Calculated properties

formula	symmetry	case	method	E_surf [J m⁻²]
Co20Al3B6	Fm-3m	(100) surface	GGA-PBEsol	3.1
Ni3Ga2As	Pnma	(001) surface, no spin	r²SCAN	1.4